Calculated properties

We ran DFT (r2SCAN) on IrNi$_8$Fe$_2$ [C2/m] and found that its Fe–Ni nearest-neighbor distance is 2.44 Å, its Ni–Ni nearest-neighbor distance is 2.47 Å and its Ni–Ir nearest-neighbor distance is 2.53 Å.
When Rb2LiSnAs2 [Ibam] is calculated with r2SCAN+rVV10, the atomic volume is 30 Å3/atom.
When WP$_5$O$_{15}$ [P2$_1$/m] is calculated with r2SCAN+U+rVV10, the 11 component of the elastic stiffness tensor in Voigt notation is 60.4 GPa, the 12 component of the elastic stiffness tensor in Voigt notation is 31.2 GPa, the 13 component of the elastic stiffness tensor in Voigt notation is 13.7 GPa, the 22 component of the elastic stiffness tensor in Voigt notation is 106 GPa, the 23 component of the elastic stiffness tensor in Voigt notation is 21.3 GPa and the 33 component of the elastic stiffness tensor in Voigt notation is 54.7 GPa.
We ran r2SCAN+rVV10 on C$_{20}$H$_{14}$ClN [P$\bar{1}$] and found that its ratio of bulk modulus to shear modulus is 2.64, its longitudinal wave speed c$_L$ is 3.30 km/s, its v$_t$ is 1.66 km/s, its average speed of sound is 1.86 km/s, its T$_{Debye}$ is 256 K and its minimum lattice contribution to the thermal conductivity is 0.79 W/(m·K).
We ran DFT (r2SCAN) on V$_2$Ta$_4$Si$_5$ [Ibam] and found that its calculated band-gap energy is 0.0 eV.
We ran r2SCAN + SOC on CdCu$_2$GeTeS$_3$ [Cm] and found that its energy separation of the spin-split valence bands is 8 meV, its spin-splitting parameter α of the valence band is 0.48 eV Å, its conduction-band spin splitting is 8 meV and its spin-splitting coefficient α for conduction electrons is 0.49 eV Å.
When C$_{14}$H$_{17}$NO$_2$ [P2$_1$] is calculated with r2SCAN+rVV10, the V$_{zz}$(N) is -8.60 ×10²¹ V/m², the asymmetry parameter of the electric field gradient at N is 0.13, the absolute value of eQV_zz/h at the nitrogen nucleus is 4.25 MHz and the highest N NQR frequency is 3.32 MHz.
We ran DFT (r2SCAN) on IrRuY$_4$ [C2/c] and found that its mean interband ε″ (800–2500 nm) is 34.
When Ga$_{10}$PtLa$_3$ [Pmmm] is calculated with DFT (r2SCAN), the Ga 4s orbital occupancy per atom is 1.0, the occupied Ga 4s band center relative to the Fermi level is -6.87 eV, the Ga 4p orbital occupancy per atom is 2.1 and the occupied Ga 4p band center relative to the Fermi level is -3.13 eV.
We ran r2SCAN+rVV10 on C10H14Cl6N4Sn [P-1] and found that its E$_{hull}$ is 147 meV/atom, its atomization energy per atom is 4.41 eV/atom, its ρ$_{calc}$ is 2.01 g/cm^3 and its formation energy per atom including spin-orbit coupling is -0.404 eV/atom.
We ran DFT (r2SCAN) on PdNi$_2$S$_4$ [Fd$\bar{3}$m] and found that its ε$_1$ at 633 nm is -5.9 and its imaginary part of the dielectric constant at a wavelength of 633 nm is 19.
When In$_3$AgPd$_2$Y$_3$ [P$\bar{6}$2m] is calculated with DFT (r2SCAN), the ε$_1$ at 633 nm is 0.72 and the imaginary part of the dielectric constant at a wavelength of 633 nm is 21.
When LaSbO$_3$ [R3m] is calculated with DFT (r2SCAN), the Sb–O nearest-neighbor distance is 1.97 Å and the La–O nearest-neighbor distance is 2.34 Å.
When CoMoP$_2$ [Pnma] is calculated with DFT (r2SCAN), the lightness (L*) is 75, the CIELAB a* is -1, the b* coordinate in CIELAB colour space is 1 and the C* is 1.
When VZr$_6$Sb$_2$ [P$\bar{6}$2m] is calculated with DFT (r2SCAN), the volume dependence of the magnetic moment, ∂ln m/∂ln V is 7.11 and the incompressibility K is 101 GPa.
We ran r2SCAN+rVV10 on NiCeNaSe$_3$ [P2$_1$/m] and found that its μ_Ce is 0.72 μB and its μ_Ni is 1.12 μB.